Simulation summary

MnLaF₅ (C2/c), neutral F-site vacancy (next to 1 Mn), 28-atom host supercell, chemical potentials taken from the elemental phases
functional: DFT-PBEsol
remark: not the ground state
E_form: 5.89 eV